Simulation summary

Compound  Functional  Remark  Result
InP/In0.875Ga0.125As0.625P0.375 on InP(001)  HSE06 with spin–orbit coupling  -  conduction-band offset (In0.875Ga0.125As0.625P0.375 minus InP) -0.296 eV; valence-band offset (InP minus In0.875Ga0.125As0.625P0.375) -0.359 eV; computed energy gap of InP 1.384 eV; computed energy gap of In0.875Ga0.125As0.625P0.375 0.729 eV
interface of ZnTe with Al0.375In0.625As on a (110) AlP0.3125Sb0.6875 substrate  HSE06 with spin–orbit coupling  this method failed a lab check: barrier for electrons  conduction-band offset (Al0.375In0.625As minus ZnTe) -1.121 eV
Ba0.5Ca0.5TiO3/SrSnO3 on KTaO3(001)  a dielectric-dependent hybrid with spin–orbit coupling  this method failed a lab check: barrier for electrons  conduction-band offset (SrSnO3 minus Ba0.5Ca0.5TiO3) 0.266 eV
YScO3/Sr0.5Pb0.5Zr0.25Hf0.75O3 on PrScO3(001)  a dielectric-dependent hybrid with spin–orbit coupling  this method failed a lab check: barrier for electrons  conduction-band offset (Sr0.5Pb0.5Zr0.25Hf0.75O3 minus YScO3) -1.403 eV
interface of Ga0.75In0.25As with InP on a (001) InP substrate  HSE06 with spin–orbit coupling  -  conduction-band offset (InP minus Ga0.75In0.25As) 0.247 eV; valence-band offset (Ga0.75In0.25As minus InP) 0.528 eV; computed energy gap of Ga0.75In0.25As 0.609 eV; computed energy gap of InP 1.384 eV
interface of β-Ga0.5Al1.5O3 with β-Ga0.75Al1.25O3 on a (010) β-Ga0.5Al1.5O3 substrate  a dielectric-dependent hybrid with spin–orbit coupling  -  conduction-band offset (β-Ga0.75Al1.25O3 minus β-Ga0.5Al1.5O3) -0.184 eV; computed energy gap of β-Ga0.5Al1.5O3 7.064 eV; computed energy gap of β-Ga0.75Al1.25O3 6.810 eV
interface of AlP0.8125As0.1875 with GaP0.5625As0.4375 on a (001) GaP substrate  HSE06 with spin–orbit coupling  -  conduction-band offset (GaP0.5625As0.4375 minus AlP0.8125As0.1875) 0.602 eV; valence-band offset (AlP0.8125As0.1875 minus GaP0.5625As0.4375) -0.779 eV; computed energy gap of AlP0.8125As0.1875 2.029 eV; computed energy gap of GaP0.5625As0.4375 1.851 eV
interface of Ga0.25In0.75Sb with In0.4375Al0.4375Ga0.125Sb on a (001) In0.625Ga0.375Sb substrate  HSE06 with spin–orbit coupling  -  conduction-band offset (In0.4375Al0.4375Ga0.125Sb minus Ga0.25In0.75Sb) 0.507 eV; valence-band offset (Ga0.25In0.75Sb minus In0.4375Al0.4375Ga0.125Sb) 0.195 eV; computed energy gap of Ga0.25In0.75Sb 0.102 eV; computed energy gap of In0.4375Al0.4375Ga0.125Sb 0.805 eV
In0.75Al0.25P0.5Sb0.5/AlP0.1875Sb0.8125 on InAs(001)  HSE06 with spin–orbit coupling  -  conduction-band offset (AlP0.1875Sb0.8125 minus In0.75Al0.25P0.5Sb0.5) 0.342 eV; valence-band offset (In0.75Al0.25P0.5Sb0.5 minus AlP0.1875Sb0.8125) 0.026 eV; computed energy gap of In0.75Al0.25P0.5Sb0.5 0.972 eV; computed energy gap of AlP0.1875Sb0.8125 1.340 eV
Ge/In0.25Al0.75As0.25P0.75 on Ge(110)  HSE06 with spin–orbit coupling  this method failed a lab check: barrier for electrons  conduction-band offset (In0.25Al0.75As0.25P0.75 minus Ge) -0.018 eV
In0.6875Al0.3125As0.4375P0.5625/In0.8125Ga0.1875P on In0.8125Ga0.1875P(001)  HSE06 with spin–orbit coupling  -  conduction-band offset (In0.8125Ga0.1875P minus In0.6875Al0.3125As0.4375P0.5625) -0.163 eV; valence-band offset (In0.6875Al0.3125As0.4375P0.5625 minus In0.8125Ga0.1875P) 0.097 eV; computed energy gap of In0.6875Al0.3125As0.4375P0.5625 1.593 eV; computed energy gap of In0.8125Ga0.1875P 1.527 eV
interface of AlSb0.4375As0.5625 with Al0.3125In0.6875As on a (001) InP substrate  HSE06 with spin–orbit coupling  -  conduction-band offset (Al0.3125In0.6875As minus AlSb0.4375As0.5625) -0.591 eV; valence-band offset (AlSb0.4375As0.5625 minus Al0.3125In0.6875As) 0.041 eV; computed energy gap of AlSb0.4375As0.5625 1.553 eV; computed energy gap of Al0.3125In0.6875As 1.003 eV
interface of AlP with Al0.625In0.375P on a (110) GaAs substrate  HSE06 with spin–orbit coupling  -  conduction-band offset (Al0.625In0.375P minus AlP) 0.236 eV; valence-band offset (AlP minus Al0.625In0.375P) -0.093 eV; computed energy gap of AlP 2.049 eV; computed energy gap of Al0.625In0.375P 2.192 eV
interface of Al0.625In0.375As with In0.5Ga0.5As0.375P0.625 on a (001) InP substrate  HSE06 with spin–orbit coupling  -  conduction-band offset (In0.5Ga0.5As0.375P0.625 minus Al0.625In0.375As) -0.379 eV; valence-band offset (Al0.625In0.375As minus In0.5Ga0.5As0.375P0.625) -0.131 eV; computed energy gap of Al0.625In0.375As 1.611 eV; computed energy gap of In0.5Ga0.5As0.375P0.625 1.100 eV
AlSb/AlAs0.25Sb0.75 on GaSb(001)  HSE06 with spin–orbit coupling  -  conduction-band offset (AlAs0.25Sb0.75 minus AlSb) -0.183 eV; valence-band offset (AlSb minus AlAs0.25Sb0.75) 0.107 eV; computed energy gap of AlSb 1.456 eV; computed energy gap of AlAs0.25Sb0.75 1.380 eV
interface of GaP with Ga0.8125In0.1875P on a (001) GaP substrate  HSE06 with spin–orbit coupling  -  conduction-band offset (Ga0.8125In0.1875P minus GaP) -0.051 eV; valence-band offset (GaP minus Ga0.8125In0.1875P) -0.092 eV; computed energy gap of GaP 2.218 eV; computed energy gap of Ga0.8125In0.1875P 2.075 eV